Calculated properties

Ba2PdZn7 (P-4m2)
functional: r2SCAN meta-GGA
occupation n_5p per Ba atom: 6.0
barycentre of the filled part of the Ba 5p band referenced to the Fermi energy: -13.58 eV
occupation n_4d per Pd atom: 9.7
barycentre of the filled part of the Pd 4d band referenced to the Fermi energy: -2.83 eV
occupation n_3d per Zn atom: 10
barycentre of the filled part of the Zn 3d band referenced to the Fermi energy: -7.37 eV

Ta6RhIr (Pm-3)
functional: r2SCAN meta-GGA
occupation n_5d per Ta atom: 4.0
barycentre of the filled part of the Ta 5d band referenced to the Fermi energy: -2.54 eV
occupation n_4d per Rh atom: 8.1
barycentre of the filled part of the Rh 4d band referenced to the Fermi energy: -3.42 eV
occupation n_5d per Ir atom: 7.8
barycentre of the filled part of the Ir 5d band referenced to the Fermi energy: -3.75 eV

Rb2Ac2ZrS6 (C2/m)
functional: r2SCAN+rVV10
occupation n_3p per S atom: 4.8
band center ε_3p − E_VBM of occupied S states: -1.20 eV

LaNiGa2 (Cmmm)
functional: r2SCAN meta-GGA
occupation n_4s per Ga atom: 1.1
barycentre of the filled part of the Ga 4s band referenced to the Fermi energy: -6.39 eV
occupation n_4p per Ga atom: 2.3
barycentre of the filled part of the Ga 4p band referenced to the Fermi energy: -2.52 eV

VAsO2Br (P21/m)
functional: r2SCAN+U
occupation n_3d per V atom: 3.5
band center ε_3d − E_VBM of occupied V states: -0.89 eV
occupation n_4s per As atom: 1.5
band center ε_4s − E_VBM of occupied As states: -8.36 eV
occupation n_4p per As atom: 1.7
band center ε_4p − E_VBM of occupied As states: -5.18 eV

Cu8TeS5 (F-43m)
functional: r2SCAN meta-GGA
occupation n_3d per Cu atom: 9.7
barycentre of the filled part of the Cu 3d band referenced to the Fermi energy: -2.36 eV
occupation n_5s per Te atom: 1.8
barycentre of the filled part of the Te 5s band referenced to the Fermi energy: -11.30 eV
occupation n_5p per Te atom: 4.7
barycentre of the filled part of the Te 5p band referenced to the Fermi energy: -2.70 eV

Cs2NaBAs2 (C2/m)
functional: r2SCAN+rVV10
occupation n_5p per Cs atom: 6.0
band center ε_5p − E_VBM of occupied Cs states: -8.97 eV
occupation n_2p per B atom: 2.5
occupation n_4s per As atom: 1.6
band center ε_4s − E_VBM of occupied As states: -9.71 eV
occupation n_4p per As atom: 4.2

BaSnGe (P3m1)
functional: r2SCAN meta-GGA
occupation n_5p per Ba atom: 5.9
band center ε_5p − E_VBM of occupied Ba states: -14.34 eV
occupation n_5s per Sn atom: 1.5
band center ε_5s − E_VBM of occupied Sn states: -7.63 eV
occupation n_5p per Sn atom: 3.0
band center ε_5p − E_VBM of occupied Sn states: -2.92 eV

U3NiRu2Al3 (P-62m)
functional: r2SCAN meta-GGA
occupation n_6d per U atom: 2.9
barycentre of the filled part of the U 6d band referenced to the Fermi energy: -2.74 eV
occupation n_5f per U atom: 2.8
barycentre of the filled part of the U 5f band referenced to the Fermi energy: -0.93 eV
occupation n_3d per Ni atom: 8.8
barycentre of the filled part of the Ni 3d band referenced to the Fermi energy: -2.36 eV

LiRuCl2F4 (P-42_1m)
functional: r2SCAN+rVV10
occupation n_4d per Ru atom: 5.6
band center ε_4d − E_VBM of occupied Ru states: -4.00 eV
occupation n_3p per Cl atom: 5.1
band center ε_3p − E_VBM of occupied Cl states: -1.83 eV
occupation n_2p per F atom: 5.6
band center ε_2p − E_VBM of occupied F states: -3.47 eV

VGa12Al6 (R-3)
functional: r2SCAN meta-GGA
occupation n_3d per V atom: 4.2
barycentre of the filled part of the V 3d band referenced to the Fermi energy: -1.65 eV
occupation n_4s per Ga atom: 1.1
barycentre of the filled part of the Ga 4s band referenced to the Fermi energy: -6.07 eV
occupation n_4p per Ga atom: 2.0
barycentre of the filled part of the Ga 4p band referenced to the Fermi energy: -3.95 eV

RbLiP2O6 (Fdd2)
functional: r2SCAN meta-GGA
occupation n_4p per Rb atom: 6.0
band center ε_4p − E_VBM of occupied Rb states: -8.07 eV
occupation n_3p per P atom: 1.2
band center ε_3p − E_VBM of occupied P states: -5.31 eV
occupation n_2p per O atom: 5.1
band center ε_2p − E_VBM of occupied O states: -2.55 eV

Ca4SiP4 (P-43n)
functional: r2SCAN meta-GGA
occupation n_3p per Si atom: 2.6
occupation n_3p per P atom: 4.6
band center ε_3p − E_VBM of occupied P states: -1.61 eV

C7H7CuINO2 (P2_1/c)
functional: r2SCAN+rVV10
occupation n_2p per N atom: 3.3
band center ε_2p − E_VBM of occupied N states: -5.95 eV
occupation n_1s per H atom: 0.6
band center ε_1s − E_VBM of occupied H states: -6.94 eV
occupation n_3d per Cu atom: 9.8
band center ε_3d − E_VBM of occupied Cu states: -1.34 eV

MnRuPdAl (F-43m)
functional: r2SCAN meta-GGA
occupation n_3p per Al atom: 2.3
barycentre of the filled part of the Al 3p band referenced to the Fermi energy: -3.73 eV

Fe2Se (Cmcm)
functional: r2SCAN+rVV10
occupation n_3d per Fe atom: 6.6
barycentre of the filled part of the Fe 3d band referenced to the Fermi energy: -2.90 eV
occupation n_4p per Se atom: 4.5
barycentre of the filled part of the Se 4p band referenced to the Fermi energy: -3.59 eV